DFT results

Fe4Pd (Fmmm), at the lattice parameters of Fe4Ni / DFT-LDA / density of states within about 0.2 eV of the Fermi level 0.980 states/eV per atom / spin polarisation near the Fermi level 17.85 % / largest spin moment on one atom 2.293 μB
CoF3 (R-3c) / DFT (PBE) (remark: doubtful) / density of states within about 0.2 eV of the Fermi level 0.857 states/eV per atom
Co3Ag (P-6m2), at the lattice parameters of Co3Pd / WC / density of states within about 0.2 eV of the Fermi level 0.912 states/eV per atom / mean Fermi velocity 2.956 10⁵ m/s / spin polarisation near the Fermi level -63.07 % / largest spin moment on one atom 1.566 μB
TaMo (Pm-3m), sheared by +5.4% between the [001] and [110] axes / rSCAN / density of states within about 0.2 eV of the Fermi level 0.598 states/eV per atom / mean Fermi velocity 7.806 10⁵ m/s / shear stress 3.566 GPa